Computed values

- Zn₆Se₃Te₂S (P1): PBE+rVV10L+U mh* (harmonic average over directions) 0.264 m_e
- Li₉Bi₂Sb (Immm): BLYP mh* (harmonic average over directions) 0.264 m_e, Voigt–Reuss–Hill shear modulus 18.91 GPa, modulus of elasticity (Hill average) 46.16 GPa, highest Gamma-point phonon wavenumber of the calculated cell 361.5 1/cm, mixing energy relative to Li₃Bi and Li₃Sb in the Fm3̄m structure 1.107 meV atom⁻¹, isotropic Poisson ratio (VRH) 0.221
- AlInN₂ (R3m): GGA-PBEsol mh* (harmonic average over directions) 0.334 m_e, highest Gamma-point phonon wavenumber of the calculated cell 714.4 1/cm
- TiBr₃Cl (C2): r2SCAN+D3(BJ) mh* (harmonic average over directions) 1.092 m_e, mixing energy relative to TiCl₄ and TiBr₄ in the C2/c structure 3.235 meV atom⁻¹
- Sc3CuS3Se2 (P-62m): GGA-PBE mh* (harmonic average over directions) 1.439 m_e, Voigt–Reuss–Hill shear modulus 3.55 GPa, modulus of elasticity (Hill average) 10.37 GPa, elastic constant C11 67.64 GPa, elastic constant C12 57.21 GPa, elastic constant C13 28.41 GPa
- Zn₄Te₃Se (Amm2): DFT-LDA mh* (harmonic average over directions) 0.189 m_e
- ZrNCl (R3̄m): DFT-LDA mh* (harmonic average over directions) 0.906 m_e
- beta-InSe: rVV10 (remark: doubtful: the gap is so narrow that the bands may be inverted) mh* (harmonic average over directions) 0.091 m_e [lab value: InSe (hexagonal): hole mass = 0.5 m_e (in the basal plane)]
- CsKCl₂ (Cmcm): DFT-LDA (remark: doubtful) mh* (harmonic average over directions) 2.547 m_e
- GeSb₂SeTe₃ (R3m): LAK (remark: doubtful: the gap is so narrow that the bands may be inverted) mh* (harmonic average over directions) 0.296 m_e
- BeZn3S3Se (R3m): DFT-LDA mh* (harmonic average over directions) 0.376 m_e
- Cs2SnBrCl5 (I4mm): GGA-PBEsol (remark: doubtful) mh* (harmonic average over directions) 1.295 m_e
- Al4P2AsSb (R3m): r2SCAN+D3(BJ) mh* (harmonic average over directions) 0.278 m_e
- Mo₂SSe₃ (Cm), two-dimensional structure, 3 layers: PBE+D3(BJ) mh* (harmonic average over directions) 0.952 m_e
- Zn₄TeSSe₂ (Cm): r²SCAN mh* (harmonic average over directions) 0.287 m_e, mixing energy relative to Zn₂SSe and Zn₂TeSe in the Cm structure 22.35 meV atom⁻¹
- TiGeN₂O (Cc): GGA-PBE mh* (harmonic average over directions) 1.936 m_e
- Cs₂AgInClF₅ (I4mm): r²SCAN mh* (harmonic average over directions) 1.482 m_e, mixing energy relative to Cs₂AgInCl₆ and Cs₂AgInF₆ in the Fm3̄m structure 34.92 meV atom⁻¹
- ScInN₂ (R3̄m): r²SCAN mh* (harmonic average over directions) 0.431 m_e
- InGaSe₂ (R3m): DFT-LDA (remark: doubtful: the gap is so narrow that the bands may be inverted) mh* (harmonic average over directions) 0.094 m_e
- WMoSSe₃ (Cm), two-dimensional structure, 1 layer: DFT-LDA mh* (harmonic average over directions) 0.551 m_e
- WMoTe4 (Pmma): vdW-DF2 mh* (harmonic average over directions) 1.438 m_e
- W₄Te₃SSe₄ (Pm): r2SCAN+rVV10 mh* (harmonic average over directions) 1.023 m_e, mixing energy relative to WSSe and WTeSe in the Pm structure -2.212 meV atom⁻¹
- CsRbSBr3I3 (R3m): r²SCAN mh* (harmonic average over directions) 0.924 m_e
- TlInBi₂F₈ (Cm): GGA-PBE (remark: doubtful) mh* (harmonic average over directions) 1.732 m_e
- SnGeBi₄Te₈ (C2/m): DFT-LDA mh* (harmonic average over directions) 0.083 m_e
- MgCdZn₂O₄ (I4̄2m): GGA-PBE mh* (harmonic average over directions) 0.566 m_e
- BaPbS₂O₆ (P2₁/m): optB88-vdW (remark: doubtful) mh* (harmonic average over directions) 7.274 m_e
- In8Te2Se5S (Pm): PBE+D3(BJ) (remark: doubtful: the gap is so narrow that the bands may be inverted) mh* (harmonic average over directions) 0.093 m_e
- HfPt₂S₆ (P3̄1m), two-dimensional structure, 2 layers: SCAN mh* (harmonic average over directions) 0.999 m_e
- K₃Mg₂CdF₉ (P3̄m1): r²SCAN (remark: doubtful) mh* (harmonic average over directions) 2.526 m_e
- Cd₂Zn₈Te₅SSe₄ (Pm): GGA-PBE mh* (harmonic average over directions) 0.277 m_e
- YSc₂Al₃N₆ (Cm): GGA-PBE mh* (harmonic average over directions) 0.733 m_e, mixing energy relative to YSc₅N₆ and YAl₅N₆ in the C2/m structure 94.89 meV atom⁻¹